At the r²SCAN+rVV10 level, VSnPt$_2$Se$_8$ (space group No. 10) shows an average DOS within approximately ±0.4 eV of the Fermi level of 0.340 states/eV per atom, a spin polarization ratio near the Fermi energy of 41.04 % and a largest local spin magnetic moment μ$_{spin}$ of 1.681 Bohr magnetons.